Relaxed structures from a DFT study of the reaction Hf-O + CH3OH → Hf-OCH3 + H-O of one molecule with one Hf-O bond in amorphous HfSiO4

They can include metastable forms, forms that only their symmetry keeps from distorting, and reference structures, such as a clean host or a free molecule. Many lattices were held, and may come from another functional. Learned potentials proposed many of the starting structures, and made any amorphous part.

A cell of the film with the gas or its products, at a minimum along the reaction's path (1 C, 4 H, 18 Hf, 73 O and 18 Si atoms), relaxed in r2SCAN+rVV10:
114
Lattice="11.5174 -0.1137 0.3405 -0.1137 11.4599 0.1998 0.3405 0.1998 11.2879" pbc="T T T"
O 4.554 0.032 1.037
O 0.606 8.41 1.041
Hf 1.169 1.53 1.328
O 0.933 3.514 1.296
O 9.534 8.979 1.332
O 8.187 11.246 1.255
O 8.52 2.208 1.4
O 11.103 0.303 1.535
Si 10.624 7.767 1.506
Si 8.426 3.879 1.556
O 9.948 4.29 1.902
O 7.471 6.962 1.986
O 3.272 9.349 2.077
O 2.514 6.324 2.174
Hf 7.618 9.184 2.224
Hf 1.852 8.175 2.531
Si 4.391 10.423 2.458
O 5.8 9.699 2.638
Hf 9.56 0.557 2.711
Si 11.268 3.74 2.664
O 7.459 4.125 2.836
O 2.121 1.091 2.94
O 10.466 7.021 2.92
O 5 6.334 3.248
O 10.976 2.258 3.349
Si 3.441 5.97 3.439
O 8.128 10.692 3.726
Hf 6.903 6.223 3.778
O 0.921 9.344 3.832
O 11.457 4.803 3.87
O 4.063 11.16 3.879
O 7.812 8.161 4.079
Si 2.982 0.671 4.224
O 3.064 4.631 4.218
Si 10.382 6.005 4.193
O 8.72 1.657 4.299
O 8.855 5.495 4.424
O 2.88 7.279 4.4
O 10.795 11.316 4.615
Hf 7.835 3.536 4.874
Si 0.418 10.392 4.904
O 3.65 1.889 5.01
O 6.244 4.719 4.954
Hf 7.275 0.208 5.103
O 6.517 2.087 5.422
O 1.736 11.335 5.426
Hf 10.713 1.713 5.465
O 10.928 6.758 5.478
O 0.964 2.431 5.726
Si 7.603 8.362 5.688
O 9.745 3.467 5.933
Hf 2.584 3.684 5.894
O 6.755 7.003 5.93
Si 3.143 7.712 5.946
O 3.882 9.153 5.882
O 6.501 9.579 5.899
O 5.224 11.482 6.436
O 8.862 8.684 6.589
O 11.376 9.48 6.563
O 4.515 3.949 6.662
O 1.724 7.728 6.725
Si 5.065 9.898 6.684
O 8.379 11.488 6.712
Hf 4.954 1.971 6.82
O 4.046 6.67 6.83
O 7.712 4.379 6.921
Hf 5.825 5.427 6.891
O 10.982 0.507 7.018
O 1.802 5.008 7.045
Hf 11.215 7.419 7.286
Hf 1.428 0.915 7.436
O 3.013 2.086 7.438
Si 9.257 4.174 7.352
Hf 9.698 10.298 7.692
O 9.917 5.567 7.872
O 2.592 10.798 8.209
O 6.265 2.376 8.256
O 4.957 9.566 8.25
O 9.564 2.993 8.409
Hf 2.394 6.351 8.42
H 0.872 10.052 8.401
O 10.271 8.446 8.742
O 0.181 10.669 8.738
O 0.5 2.047 8.774
O 0.425 6.599 8.778
O 5.939 5.536 8.865
Si 3.477 9.684 9.028
O 2.855 8.215 9.088
O 8.834 10.474 9.456
Si 10.637 2.598 9.588
O 3.424 5.237 9.662
O 4.86 1.037 9.826
Si 5.963 2.218 9.82
O 8.493 7.006 9.927
Hf 10.246 5.821 9.971
Si 4.963 5.082 10.1
O 10.835 3.994 10.382
O 9.859 1.487 10.48
O 5.346 3.545 10.502
Hf 9.227 8.887 10.495
O 3.713 10.207 10.548
C 11.715 10.382 10.514
H 1.128 10.88 10.592
O 7.226 1.721 10.7
H 11.708 9.306 10.715
Si 4.03 0.235 10.944
H 10.89 10.959 10.931
O 2.626 0.981 11.202
O 5.381 6.044 11.339
Si 8.573 1.317 11.425
Hf 7.203 6.717 11.438
O 8.332 4.93 11.538
O 10.581 7.13 11.462
O 7.463 8.816 11.487

A cell of the film with the gas or its products, at a minimum along the reaction's path (1 C, 4 H, 18 Hf, 73 O and 18 Si atoms), relaxed in r2SCAN+rVV10:
114
Lattice="11.5174 -0.1137 0.3405 -0.1137 11.4599 0.1998 0.3405 0.1998 11.2879" pbc="T T T"
H 0.292 10.187 0.272
O 4.568 0.024 0.985
O 0.628 8.212 1.083
O 8.203 11.27 1.212
Hf 1.211 1.61 1.297
O 8.523 2.251 1.329
O 9.582 8.984 1.328
O 11.093 0.473 1.425
O 0.949 3.568 1.4
Si 8.456 3.917 1.513
Si 10.603 7.712 1.515
O 9.966 4.273 1.937
O 7.459 6.97 1.939
O 3.332 9.304 2.015
O 2.522 6.257 2.17
Hf 7.654 9.181 2.175
Si 4.414 10.413 2.404
Hf 1.921 8.128 2.519
O 5.844 9.741 2.605
Hf 9.598 0.586 2.683
Si 11.258 3.731 2.761
O 7.455 4.174 2.767
O 2.103 1.044 2.9
O 10.348 7.034 2.953
O 4.972 6.276 3.243
O 10.958 2.257 3.448
Si 3.419 5.899 3.448
Hf 6.878 6.215 3.721
O 0.953 9.355 3.743
O 8.164 10.697 3.685
O 4.064 11.147 3.826
O 11.435 4.837 3.922
O 7.741 8.164 4.039
Si 2.973 0.641 4.179
O 8.656 1.685 4.17
O 3.008 4.574 4.227
Si 10.346 6.027 4.223
O 8.816 5.51 4.445
O 2.879 7.232 4.401
O 10.805 11.306 4.601
Hf 7.849 3.556 4.812
O 6.245 4.706 4.92
Si 0.438 10.358 4.851
Hf 7.281 0.232 5.011
O 3.61 1.873 4.971
O 6.512 2.092 5.35
O 1.752 11.293 5.391
O 10.904 6.762 5.512
Hf 10.564 1.566 5.593
Si 7.551 8.344 5.642
O 0.861 2.34 5.793
O 3.942 9.114 5.832
O 9.734 3.447 5.855
Hf 2.496 3.63 5.896
O 6.684 7.009 5.895
Si 3.178 7.685 5.937
O 6.543 9.625 5.939
O 8.704 0.225 6.289
O 5.223 11.5 6.369
O 8.839 8.642 6.503
O 11.356 9.419 6.46
O 4.47 3.953 6.605
Hf 4.958 1.997 6.741
O 1.768 7.726 6.729
Si 5.063 9.923 6.663
O 4.054 6.642 6.837
O 7.73 4.352 6.893
Hf 5.823 5.394 6.854
O 1.781 4.983 7.054
O 11.047 0.328 7.158
Si 9.287 4.147 7.299
Hf 11.279 7.434 7.294
Hf 1.472 0.859 7.405
O 3.022 2.066 7.404
Hf 9.62 10.22 7.567
O 9.931 5.519 7.88
O 6.259 2.396 8.192
O 4.875 9.653 8.228
O 2.428 10.72 8.184
O 9.68 2.896 8.268
Hf 2.403 6.334 8.427
O 10.38 8.587 8.689
O 0.535 1.919 8.825
O 5.967 5.516 8.825
O 0.426 6.605 8.79
Si 3.394 9.68 9.011
O 2.904 8.167 9.112
O 8.497 10.33 9.175
Si 10.676 2.545 9.527
O 3.454 5.234 9.661
O 4.898 1.011 9.758
Si 5.964 2.222 9.757
O 8.571 7.072 9.854
Hf 10.245 5.795 9.988
Si 5.002 5.086 10.074
H 0.944 9.476 10.053
H 1.271 11.242 10.159
O 10.826 3.931 10.332
O 10.817 10.573 10.342
O 9.824 1.442 10.398
Hf 9.255 9.02 10.392
O 5.356 3.539 10.464
O 3.606 10.267 10.513
C 0.632 10.43 10.48
O 7.232 1.742 10.639
H 10.519 11.485 10.596
Si 4.037 0.278 10.9
O 2.711 1.148 11.173
O 5.459 6.056 11.292
Si 8.555 1.346 11.4
Hf 7.27 6.776 11.359
O 8.426 4.981 11.476
O 10.564 7.057 11.492
O 7.511 8.855 11.457

A cell of the film after the reaction (1 C, 4 H, 18 Hf, 73 O and 18 Si atoms), relaxed in r2SCAN+rVV10:
114
Lattice="11.5174 -0.1137 0.3405 -0.1137 11.4599 0.1998 0.3405 0.1998 11.2879" pbc="T T T"
O 0.61 8.469 1.017
O 4.532 -0.008 1.05
O 0.899 3.542 1.231
Hf 1.153 1.555 1.326
O 8.209 11.265 1.258
O 8.512 2.227 1.41
O 9.518 8.992 1.384
O 11.111 0.3 1.53
Si 10.637 7.803 1.508
Si 8.384 3.895 1.574
O 9.905 4.348 1.886
O 7.438 6.963 2.029
O 3.301 9.282 2.084
O 2.502 6.333 2.182
Hf 7.611 9.169 2.285
Hf 1.819 8.179 2.528
Si 4.375 10.397 2.485
Si 11.239 3.783 2.599
Hf 9.561 0.555 2.699
O 5.805 9.733 2.719
O 7.45 4.116 2.885
O 10.537 7.04 2.927
O 2.09 1.166 2.968
O 10.953 2.289 3.268
O 4.987 6.371 3.295
Si 3.429 5.991 3.449
O 8.158 10.681 3.745
Hf 6.901 6.215 3.821
O 0.916 9.381 3.821
O 11.448 4.79 3.851
O 3.982 11.136 3.882
O 7.84 8.139 4.135
Si 2.948 0.685 4.238
O 3.071 4.629 4.203
Si 10.399 6.015 4.199
O 8.735 1.652 4.331
O 8.868 5.513 4.437
O 2.821 7.268 4.426
O 10.805 11.367 4.576
Hf 7.801 3.511 4.906
Si 0.395 10.431 4.883
O 3.663 1.885 5.018
O 6.201 4.697 4.966
Hf 7.3 0.175 5.137
Hf 10.745 1.819 5.369
O 6.513 2.049 5.449
O 1.708 11.354 5.439
O 10.987 6.75 5.482
O 0.987 2.452 5.735
Si 7.667 8.31 5.756
Hf 2.624 3.665 5.858
O 3.931 9.098 5.913
O 9.735 3.495 5.965
O 6.78 6.966 5.982
Si 3.128 7.69 5.962
O 6.556 9.523 5.959
O 5.228 11.423 6.442
O 8.948 8.608 6.644
O 11.361 9.537 6.551
O 4.484 3.882 6.722
Si 5.117 9.841 6.712
O 4.011 6.612 6.819
O 1.736 7.807 6.795
O 8.307 11.407 6.794
O 10.852 0.631 6.926
Hf 4.931 1.898 6.857
O 7.676 4.388 6.915
Hf 5.792 5.396 6.904
O 1.795 4.974 7.002
Hf 11.159 7.513 7.274
Si 9.22 4.234 7.36
Hf 1.213 0.99 7.468
O 3.012 1.845 7.477
H 1.989 9.8 7.598
O 9.862 5.647 7.849
Hf 9.734 10.369 7.799
O 2.513 10.425 8.139
O 6.26 2.361 8.264
O 5.003 9.527 8.289
Hf 2.366 6.259 8.412
O 9.458 3.101 8.477
O 0.462 2.319 8.694
O 0.411 6.629 8.734
O 10.271 8.499 8.811
O 5.901 5.514 8.87
O 11.502 10.889 9.039
Si 3.56 9.492 9.108
O 3.036 8.009 9.209
O 8.737 10.492 9.505
Si 10.577 2.724 9.611
O 3.388 5.131 9.653
O 4.884 1.013 9.844
Si 5.977 2.209 9.831
Hf 10.221 5.923 9.944
O 8.448 7.056 9.969
H 0.465 9.418 9.961
C 0.242 10.492 9.989
Si 4.932 5.053 10.11
O 10.755 4.106 10.432
O 9.894 1.545 10.492
O 5.354 3.528 10.525
Hf 9.191 8.941 10.549
O 3.664 10.227 10.527
H 1.09 10.991 10.463
O 7.248 1.717 10.697
Si 4.022 0.242 10.956
H 10.917 10.625 11.002
O 2.632 1.01 11.209
O 5.331 6.052 11.328
Si 8.599 1.333 11.425
Hf 7.154 6.734 11.473
O 10.575 7.165 11.474
O 8.218 4.941 11.586
O 7.43 8.837 11.559

A cell of the film with the gas or its products, at a minimum along the reaction's path (1 C, 4 H, 18 Hf, 73 O and 18 Si atoms), relaxed in r2SCAN+rVV10:
114
Lattice="11.5174 -0.1137 0.3405 -0.1137 11.4599 0.1998 0.3405 0.1998 11.2879" pbc="T T T"
O 4.539 0.015 1.038
O 0.602 8.4 1.037
O 8.247 11.259 1.199
Hf 1.2 1.54 1.294
O 8.601 2.226 1.309
O 0.963 3.521 1.329
O 9.525 8.963 1.359
O 11.128 0.322 1.486
Si 8.472 3.889 1.524
Si 10.623 7.751 1.506
O 9.982 4.312 1.906
O 7.452 6.957 1.981
O 3.281 9.307 2.069
O 2.505 6.303 2.17
Hf 7.613 9.17 2.229
Hf 1.847 8.154 2.53
Si 4.378 10.402 2.454
O 5.8 9.705 2.645
Hf 9.588 0.556 2.679
Si 11.284 3.738 2.685
O 7.487 4.103 2.799
O 2.103 1.048 2.915
O 10.48 7.002 2.92
O 10.963 2.252 3.344
O 4.984 6.322 3.255
Si 3.425 5.946 3.441
O 8.136 10.692 3.681
Hf 6.892 6.212 3.772
O 0.928 9.334 3.833
O 11.456 4.791 3.904
O 4.038 11.134 3.872
O 7.811 8.153 4.083
Si 2.965 0.66 4.209
O 3.046 4.609 4.218
Si 10.382 6.001 4.208
O 8.711 1.648 4.256
O 8.852 5.487 4.423
O 2.852 7.252 4.399
O 10.794 11.305 4.598
Hf 7.837 3.522 4.847
O 6.235 4.693 4.922
Si 0.415 10.385 4.897
O 3.646 1.892 4.96
Hf 7.265 0.195 5.055
O 6.512 2.07 5.373
O 1.729 11.33 5.43
Hf 10.69 1.689 5.465
O 10.915 6.772 5.489
O 0.937 2.414 5.651
Si 7.589 8.343 5.693
Hf 2.545 3.648 5.883
O 6.731 6.986 5.91
Si 3.131 7.692 5.94
O 3.877 9.128 5.854
O 6.494 9.566 5.902
O 9.724 3.441 5.956
O 5.208 11.469 6.383
O 4.485 3.927 6.648
O 8.838 8.661 6.611
O 11.353 9.492 6.556
O 1.723 7.718 6.735
Si 5.044 9.89 6.662
O 8.38 11.487 6.66
Hf 4.942 1.956 6.767
O 4.033 6.648 6.821
O 7.693 4.391 6.89
Hf 5.798 5.403 6.865
O 10.97 0.486 7.041
O 1.788 4.983 7.041
Si 9.23 4.208 7.344
Hf 11.22 7.455 7.294
O 3.003 1.995 7.386
Hf 1.415 0.821 7.462
Hf 9.666 10.297 7.686
O 9.894 5.603 7.861
O 6.267 2.349 8.195
O 4.895 9.596 8.228
O 2.47 10.727 8.252
Hf 2.387 6.316 8.421
O 9.507 3.079 8.467
O 0.531 2.222 8.628
O 5.949 5.521 8.834
O 0.41 6.605 8.777
O 10.31 8.534 8.754
Si 3.423 9.651 9.033
O 2.899 8.145 9.117
O 8.776 10.48 9.45
Si 10.681 2.684 9.544
O 11.49 11 9.47
O 3.441 5.186 9.639
H 11.007 0.211 9.689
O 4.947 0.992 9.828
Si 6.023 2.193 9.768
H 0.623 9.265 9.817
O 8.491 7.046 9.903
Hf 10.227 5.828 9.97
Si 4.985 5.048 10.071
C 0.432 10.262 10.207
O 9.989 1.453 10.401
O 10.855 4.021 10.427
O 5.401 3.515 10.461
Hf 9.222 8.905 10.495
O 3.698 10.205 10.54
O 7.345 1.74 10.591
H 1.331 10.672 10.658
Si 4.053 0.232 10.923
O 2.666 1.028 11.15
Si 8.668 1.315 11.35
O 5.403 6.008 11.315
H 11.196 10.191 11.341
Hf 7.207 6.724 11.422
O 8.387 4.967 11.514
O 10.565 7.14 11.452
O 7.459 8.819 11.492

A cell of the film with the gas or its products, at a minimum along the reaction's path (1 C, 4 H, 18 Hf, 73 O and 18 Si atoms), relaxed in r2SCAN+rVV10:
114
Lattice="11.5174 -0.1137 0.3405 -0.1137 11.4599 0.1998 0.3405 0.1998 11.2879" pbc="T T T"
O 4.548 -0.007 1.006
O 0.61 8.427 1.014
Hf 1.139 1.508 1.307
O 0.903 3.493 1.252
O 8.165 11.241 1.266
O 8.453 2.207 1.421
O 9.526 8.983 1.364
O 11.066 0.298 1.486
Si 10.632 7.78 1.499
Si 8.383 3.882 1.563
O 9.917 4.285 1.868
O 7.459 6.956 2.008
O 3.28 9.31 2.057
O 2.524 6.303 2.167
Hf 7.62 9.163 2.263
Si 4.392 10.393 2.436
Hf 1.848 8.152 2.505
Si 11.241 3.731 2.621
Hf 9.542 0.553 2.694
O 5.799 9.681 2.654
O 2.107 1.083 2.921
O 7.441 4.135 2.86
O 10.499 7.02 2.912
O 10.936 2.245 3.291
O 5.005 6.348 3.266
Si 3.447 5.97 3.442
O 8.135 10.684 3.745
O 11.444 4.783 3.834
Hf 6.909 6.221 3.805
O 0.923 9.345 3.8
O 4.051 11.141 3.847
O 7.842 8.144 4.119
Si 3.002 0.68 4.181
O 3.081 4.636 4.234
Si 10.394 5.999 4.186
O 8.705 1.657 4.293
O 8.865 5.497 4.428
O 2.863 7.282 4.385
O 10.806 11.325 4.577
Hf 7.81 3.519 4.886
Si 0.406 10.393 4.856
O 3.684 1.87 4.991
O 6.216 4.707 4.959
Hf 7.319 0.19 5.15
Hf 10.712 1.739 5.424
O 1.759 11.32 5.406
O 6.52 2.06 5.467
O 0.973 2.461 5.508
O 10.967 6.747 5.466
Si 7.679 8.328 5.741
O 9.734 3.479 5.931
Hf 2.57 3.639 5.869
Si 3.145 7.695 5.933
O 3.952 9.101 5.878
O 6.795 6.982 5.978
O 6.585 9.557 5.964
O 5.246 11.435 6.447
O 8.573 0.039 6.531
O 8.966 8.652 6.613
O 11.417 9.529 6.556
O 4.491 3.884 6.705
O 1.731 7.718 6.719
Si 5.122 9.846 6.704
Hf 4.936 1.921 6.846
O 4.021 6.609 6.793
O 7.689 4.375 6.914
Hf 5.794 5.401 6.889
O 11.047 0.554 6.98
O 1.766 4.918 7.057
Hf 1.526 0.58 7.289
Si 9.24 4.221 7.326
Hf 11.196 7.501 7.255
O 2.94 1.94 7.404
O 9.882 5.62 7.842
Hf 9.786 10.364 7.79
O 2.643 10.627 8.147
O 6.255 2.351 8.27
O 5.012 9.494 8.264
O 9.538 3.052 8.404
Hf 2.375 6.289 8.389
O 0.413 6.639 8.731
O 10.287 8.506 8.778
O 0.398 1.979 8.868
O 5.912 5.509 8.858
Si 3.524 9.564 9.032
O 2.965 8.08 9.115
O 11.568 10.885 9.171
H 11.64 0.901 9.41
O 8.783 10.499 9.49
Si 10.542 2.684 9.622
O 3.396 5.185 9.654
O 4.801 1.031 9.799
Si 5.919 2.201 9.828
H 0.632 9.241 9.807
Hf 10.241 5.9 9.929
O 8.475 7.038 9.936
C 0.387 10.286 10.012
Si 4.937 5.069 10.099
O 10.841 4.07 10.363
O 9.778 1.562 10.494
O 5.321 3.534 10.512
Hf 9.209 8.924 10.521
O 3.717 10.165 10.526
H 1.227 10.751 10.528
O 7.152 1.675 10.73
Si 4.006 0.195 10.923
H 11.083 10.287 11.086
O 2.598 0.928 11.197
O 5.361 6.051 11.322
Si 8.509 1.315 11.451
O 8.268 4.923 11.549
Hf 7.184 6.724 11.451
O 10.573 7.148 11.459
O 7.452 8.82 11.523

A cell of the film after the reaction (1 C, 4 H, 18 Hf, 73 O and 18 Si atoms), relaxed in r2SCAN+rVV10:
114
Lattice="11.5174 -0.1137 0.3405 -0.1137 11.4599 0.1998 0.3405 0.1998 11.2879" pbc="T T T"
O 4.481 -0.018 1.019
O 0.555 8.431 0.979
O 0.89 3.5 1.228
O 8.192 11.257 1.173
Hf 1.123 1.512 1.274
O 8.526 2.223 1.283
O 9.472 8.974 1.352
O 11.072 0.275 1.47
Si 8.391 3.887 1.486
Si 10.581 7.774 1.471
O 9.909 4.33 1.816
O 7.418 6.95 1.987
O 3.245 9.275 2.044
O 2.458 6.303 2.15
Hf 7.571 9.149 2.25
Si 4.333 10.374 2.441
Hf 1.779 8.155 2.482
Hf 9.517 0.544 2.63
Si 11.212 3.741 2.578
O 5.757 9.694 2.662
O 7.425 4.089 2.776
O 2.055 1.058 2.895
O 10.471 7.021 2.894
O 10.875 2.25 3.219
O 4.949 6.356 3.232
Si 3.391 5.992 3.422
O 8.096 10.675 3.679
O 11.397 4.772 3.812
Hf 6.855 6.211 3.775
O 0.876 9.35 3.787
O 3.967 11.103 3.856
O 7.786 8.132 4.11
Si 2.924 0.659 4.175
O 8.654 1.638 4.229
Si 10.339 5.984 4.156
O 3.014 4.685 4.255
O 8.805 5.476 4.375
O 2.809 7.303 4.359
O 10.75 11.323 4.533
Hf 7.749 3.488 4.817
Si 0.344 10.399 4.838
O 3.617 1.872 4.949
O 6.155 4.678 4.885
Hf 7.265 0.157 5.091
Hf 10.663 1.751 5.349
O 6.459 2.022 5.394
O 0.912 2.519 5.373
O 1.68 11.331 5.408
O 10.888 6.714 5.458
Si 7.623 8.293 5.738
Hf 2.526 3.603 5.832
O 9.657 3.462 5.902
O 6.725 6.949 5.945
Si 3.06 7.66 5.925
O 3.88 9.057 5.912
O 6.529 9.519 5.972
O 5.184 11.398 6.4
O 11.343 9.525 6.531
O 8.917 8.596 6.612
O 4.449 3.839 6.653
O 1.633 7.622 6.692
Si 5.062 9.818 6.707
O 8.392 11.47 6.68
Hf 4.881 1.877 6.793
Hf 5.725 5.36 6.84
O 3.904 6.532 6.767
O 10.983 0.581 6.915
O 7.6 4.341 6.855
Hf 11.08 7.505 7.239
Hf 1.405 0.564 7.347
Si 9.142 4.198 7.295
O 1.71 4.65 7.268
O 2.894 1.882 7.362
O 9.765 5.6 7.831
Hf 9.732 10.393 7.78
O 6.206 2.309 8.199
O 2.528 10.593 8.17
H 1.042 3.166 8.286
O 4.93 9.503 8.273
O 9.42 3.031 8.384
Hf 2.288 6.251 8.387
O 0.501 2.363 8.532
O 0.312 6.605 8.689
O 5.848 5.49 8.803
O 10.232 8.539 8.775
Si 3.434 9.545 9.037
O 2.894 8.049 9.099
O 11.441 10.933 9.117
Si 10.538 2.692 9.51
O 8.679 10.508 9.455
O 3.35 5.175 9.655
O 4.863 0.966 9.814
Si 5.942 2.171 9.77
Hf 10.132 5.886 9.924
O 8.402 7.078 9.905
H 0.418 9.37 9.909
C 0.196 10.438 10.02
Si 4.902 5.036 10.061
O 10.768 4.055 10.323
O 9.928 1.486 10.385
O 5.314 3.497 10.449
Hf 9.149 8.958 10.502
O 3.632 10.158 10.529
H 1.048 10.903 10.518
O 7.266 1.72 10.586
Si 3.98 0.189 10.911
O 2.595 0.986 11.139
H 10.882 10.53 11.059
Si 8.607 1.31 11.321
O 5.341 6.006 11.29
Hf 7.136 6.741 11.428
O 10.513 7.143 11.434
O 8.286 4.964 11.482
O 7.39 8.832 11.52

A cell of the film with the gas or its products, at a minimum along the reaction's path (1 C, 4 H, 18 Hf, 73 O and 18 Si atoms), relaxed in r2SCAN+rVV10:
114
Lattice="11.2157 -0.1662 -0.1465 -0.1664 11.2739 -0.4924 -0.1392 -0.4889 11.7162" pbc="T T T"
O 2.676 9.408 -0.367
O 3.424 2.903 -0.168
O 6.783 9.256 -0.153
Si 8.071 10.334 -0.173
Si 9.089 3.103 -0.118
O 11.076 6.42 -0.125
O 7.513 3.348 0.1
O 8.447 7.049 0.106
O 5.771 5.198 0.38
Hf 6.106 7.337 0.38
O 9.447 9.777 0.36
Si 2.162 2.154 0.55
O 0.986 3.238 0.669
O 7.756 0.402 1.062
Hf -0.013 4.901 1.083
O 0.853 8.717 1.056
O 4.594 8.022 1.286
O 9.686 3.086 1.399
Hf 2.938 9.1 1.569
Si 8.671 7.007 1.724
O 4.032 10.941 1.725
Hf 5.957 0.8 1.765
Hf 10.768 9.802 1.821
O 5.793 2.694 2.042
O 7.125 6.614 2.145
O 2.6 1.848 2.151
O 1.417 5.691 2.184
O 9.645 5.738 2.16
O 10.728 0.525 2.328
Hf 6.198 4.562 2.43
O 9.318 8.262 2.533
O 1.651 10.685 2.464
Si 3.046 0.526 2.982
O 2.423 8.025 3.137
H 1.338 2.003 3.246
Hf 10.042 2.12 3.158
Si 1.657 6.673 3.438
O 4.643 4.936 3.476
O 6.327 0.384 3.684
O 10.619 4.074 3.707
O 7.564 4.266 3.83
Si 10.139 5.585 3.785
O 10.8 9.834 3.913
O 0.129 6.926 4.041
O 0.86 2.074 4.122
H 1.879 3.866 4.083
O 8.679 1.335 4.27
O 3.193 0.707 4.553
O 2.453 5.917 4.62
C 1.639 3.119 4.828
Si 4.004 5.542 4.821
O 9.136 6.343 4.774
Hf 9.713 8.305 4.772
Si 7.186 1.031 4.869
O 7.92 8.955 5.067
Hf 1.441 -0.207 5.157
H 2.529 2.642 5.219
O 4.874 6.866 5.165
O 6.606 2.451 5.421
Si 7.46 3.835 5.399
O 1.945 9.513 5.534
H 1.004 3.525 5.604
O 5.379 9.34 5.939
O 8.963 3.557 5.975
O 3.974 4.465 6.023
Si 6.948 9.796 6.04
O 7.249 0.079 6.184
O 6.786 4.896 6.409
Si 4.784 7.906 6.382
O 1.039 0.963 6.648
O 10.378 8.769 6.683
O 0.61 6.788 6.887
O 3.336 7.809 7.096
Hf 1.343 8.647 7.161
Si 9.621 3.695 7.44
O -0.006 4.201 7.387
Si 3.583 4.302 7.578
O 5.758 7.397 7.622
O 7.427 9.477 7.579
O 3.107 2.832 7.89
Si 0.729 5.563 7.896
O 2.367 5.34 8.049
O 9.407 2.297 8.228
O 8.93 4.96 8.226
Hf 6.789 5.662 8.205
O 1.633 10.491 8.187
Hf 1.917 1.287 8.348
O 4.737 5.07 8.453
Hf 9.369 9.154 8.461
O 10.13 -0.269 8.841
O 7.997 7.242 9.001
Hf 3.667 6.93 9.141
O 1.921 8.203 9.098
Si 10.159 1.281 9.263
Hf 6.396 8.666 9.328
O 4.457 9.105 9.288
O 0.153 5.884 9.366
O 3.663 0.756 9.465
O 0.485 1.946 9.489
O 10.392 7.98 9.745
Hf 2.785 10.19 9.837
O 7.146 4.683 9.938
O 7.971 9.925 9.908
Hf 9.441 5.941 10.081
O 5.544 6.881 10.107
O 5.414 2.683 10.171
O 9.36 1.365 10.69
Si 4.373 1.559 10.694
O 2.675 6.326 10.686
Hf 1.001 7.438 10.844
Si 6.325 3.756 10.949
O 9.627 3.971 11.002
O 1.86 0.242 11.521
O 4.929 0.313 11.575

A cell of the film after the reaction (1 C, 4 H, 18 Hf, 73 O and 18 Si atoms), relaxed in r2SCAN+rVV10:
114
Lattice="11.2157 -0.1662 -0.1465 -0.1664 11.2739 -0.4924 -0.1392 -0.4889 11.7162" pbc="T T T"
O 2.608 9.474 -0.301
Si 8.048 10.33 -0.162
O 5.021 0.702 -0.098
O 6.811 9.213 -0.134
Si 9.149 3.178 -0.022
O -0.097 6.618 0.011
O 8.486 7.052 0.093
O 7.6 3.519 0.309
O 9.479 9.861 0.343
O 5.733 5.186 0.38
Hf 6.089 7.315 0.391
Si 2.26 2.222 0.5
O 1.111 3.338 0.574
O 7.705 0.383 1.073
Hf 0.085 4.943 1.061
O 0.857 8.661 1.134
H 10.408 0.785 1.173
O 4.585 8.064 1.263
O 9.853 3.12 1.449
Hf 2.936 9.129 1.633
Si 8.699 7.002 1.707
Hf 5.91 0.751 1.832
Hf 10.783 9.749 1.819
O 3.973 10.949 1.828
O 10.678 0.624 2.091
O 2.702 1.893 2.061
O 5.793 2.649 2.059
O 7.155 6.593 2.122
O 1.461 5.742 2.201
O 9.703 5.764 2.162
Hf 6.252 4.511 2.418
O 1.549 10.752 2.428
O 9.344 8.274 2.501
Si 2.937 0.6 2.976
O 2.501 8.036 3.211
Hf 10.138 2.24 3.325
O 4.716 4.908 3.491
Si 1.708 6.688 3.479
O 6.382 0.337 3.72
O 7.619 4.249 3.835
O 10.617 4.155 3.807
Si 10.167 5.673 3.794
H 1.95 3.486 3.919
O 10.697 9.995 3.869
O 0.175 6.988 4.055
O 8.737 1.316 4.279
O 0.631 1.949 4.395
O 3.107 0.74 4.553
O 2.477 5.851 4.622
C 1.555 3.009 4.817
Si 4.032 5.485 4.83
O 9.149 6.434 4.758
Hf 9.757 8.386 4.792
Si 7.242 1.017 4.886
O 7.952 8.987 5.056
Hf 1.343 -0.041 5.204
O 4.879 6.823 5.187
O 6.647 2.441 5.411
H 2.37 2.569 5.376
H 1.013 3.722 5.425
Si 7.49 3.83 5.409
O 1.765 9.549 5.488
O 5.419 9.32 5.923
O 8.99 3.542 5.995
O 3.997 4.406 6.033
Si 6.978 9.799 6.05
O 7.288 0.088 6.221
O 6.815 4.886 6.422
Si 4.805 7.897 6.373
O 10.372 8.822 6.708
O 1.068 0.956 6.835
O 0.619 6.831 6.895
O 3.35 7.873 7.074
Hf 1.367 8.693 7.165
O 0.013 4.225 7.398
Si 9.648 3.703 7.461
Si 3.597 4.287 7.591
O 5.757 7.378 7.633
O 7.449 9.461 7.586
Si 0.753 5.592 7.886
O 3.112 2.841 7.976
O 2.397 5.37 8.021
O 8.953 4.973 8.236
Hf 6.808 5.642 8.231
O 1.671 10.488 8.247
O 9.405 2.323 8.278
Hf 1.941 1.303 8.507
O 4.759 5.047 8.462
Hf 9.39 9.186 8.491
O 10.13 -0.231 8.937
O 8.021 7.237 9.01
Hf 3.696 6.93 9.127
O 1.968 8.201 9.116
Si 10.151 1.328 9.336
Hf 6.424 8.634 9.334
O 4.48 9.051 9.338
O 3.787 0.712 9.441
O 0.197 5.912 9.366
O 0.462 2.008 9.573
O 10.419 8.006 9.763
O 7.953 9.93 9.921
Hf 2.843 10.188 9.874
O 7.174 4.645 9.955
Hf 9.485 5.965 10.078
O 5.588 6.842 10.105
O 5.631 2.537 10.261
Si 4.474 1.493 10.695
O 2.731 6.357 10.706
O 9.335 1.413 10.774
Hf 1.05 7.457 10.85
Si 6.381 3.748 11.01
O 9.676 4.004 11.02
O 1.887 0.335 11.426
O 3.393 2.436 11.461
